Calculated properties

PBEsol predicts that ScZrSnC [P3̄m1] has an elastic stiffness coefficient c33 of 219.4 GPa, an elastic stiffness coefficient c44 of 75.50 GPa, a ν_H of 0.228, a longitudinal sound velocity v_l (polycrystalline) of 5.964 km s⁻¹, a v_t (polycrystal) of 3.542 km s⁻¹ and a Debye temperature derived from elastic moduli of 448.2 K. rVV10 predicts that Hf₃SSe₄Te [P3m1] has an elastic stiffness coefficient c33 of 42.82 GPa, an elastic stiffness coefficient c44 of 10.81 GPa and a ν_H of 0.239. PBEsol gives α-B [R-3m] (at 10 GPa) an elastic stiffness coefficient c33 of 670.7 GPa, an elastic stiffness coefficient c44 of 211.8 GPa, a ν_H of 0.165, a longitudinal sound velocity v_l (polycrystalline) of 14.50 km s⁻¹, a v_t (polycrystal) of 9.186 km s⁻¹ and a Debye temperature derived from elastic moduli of 1583 K. Measurements on B (phase not stated) at ambient pressure find a Poisson's ratio of 0.089, a longitudinal speed of sound of 13.9 km/s, a transverse speed of sound of 9 km/s and a Debye temperature of 1220 K. r2SCAN gives Hf₂TaC₃ [P3̄m1] an elastic stiffness coefficient c33 of 558.4 GPa, an elastic stiffness coefficient c44 of 229.4 GPa, a ν_H of 0.192, a longitudinal sound velocity v_l (polycrystalline) of 6.574 km s⁻¹, a v_t (polycrystal) of 4.059 km s⁻¹ and a Debye temperature derived from elastic moduli of 583.1 K. PBEsol predicts that Sc₆InAlN₈ [R3m] has an elastic stiffness coefficient c33 of 432.5 GPa, an elastic stiffness coefficient c44 of 129.1 GPa, a ν_H of 0.226, a longitudinal sound velocity v_l (polycrystalline) of 9.028 km s⁻¹, a v_t (polycrystal) of 5.373 km s⁻¹ and a Debye temperature derived from elastic moduli of 797.0 K. HSE06 gives CaCoAlSi2 [I-4m2] an elastic stiffness coefficient c33 of 231.6 GPa, an elastic stiffness coefficient c44 of 74.55 GPa, a ν_H of 0.242, a longitudinal sound velocity v_l (polycrystalline) of 7.196 km s⁻¹, a v_t (polycrystal) of 4.197 km s⁻¹ and a Debye temperature derived from elastic moduli of 549.3 K. PBEsol gives AgCu₂InSe₄ [I4̄2m] an elastic stiffness coefficient c33 of 78.11 GPa, an elastic stiffness coefficient c44 of 16.81 GPa and a ν_H of 0.419. PBEsol predicts that Al₃BN₂P₂ [P3m1] has an elastic stiffness coefficient c33 of 314.2 GPa, an elastic stiffness coefficient c44 of 54.06 GPa, a ν_H of 0.277, a H_V (empirical estimate) of 10.97 GPa, a longitudinal sound velocity v_l (polycrystalline) of 9.030 km s⁻¹ and a v_t (polycrystal) of 5.017 km s⁻¹.